Computed values

Compound, Space group, Case, Method, Remark, Result
CsSrBr₃(11-20) slab, R3c, t_film = 12.5 Å, r2SCAN, doubtful: it includes the strain energy of another functional's geometry, E_surf 0.23 J/m^2
KPtF6, R-3m, -, SevenNet-l3i5 (machine-learned potential), -, minimum optical phonon frequency ω_min at the Γ point (imaginary modes negative) -46.30 cm-1
CuBC4N4, P-43m, "Ga substituting for C, 1 in 16", LDA, -, total spin magnetic moment of the cell 1 μB; largest local magnetic moment (spin contribution) 0.331 μB
Ti₄Mn₂FePd, I-4m2, -, PBEsol, -, "near-Fermi-level density of states (DOS, window half-width ≈ 0.4 eV) 0.620 states/eV per atom; enthalpy of mixing ΔH_mix from the P4/mmm end members Ti₄Mn₃Pd and Ti₄Fe₃Pd -22.25 meV/atom"
MgCoB, P4/nmm, -, HSE06, -, calculated electronic band gap 0.00 eV
VPd3, Pm-3m, "Sr substituting for V, 1 in 8", r2SCAN, doubtful, energy of substitution -0.21 eV
Sb₄STe₅, Pm, -, r2SCAN, doubtful: it includes the strain energy of another functional's geometry, E_form -0.13 eV/atom
TaIr₂Ga(1 0 0) slab, I4/mmm, t_film = 8.0 Å, PET-MAD-S 1.6 (machine-learned potential), -, E_surf 2.68 J/m^2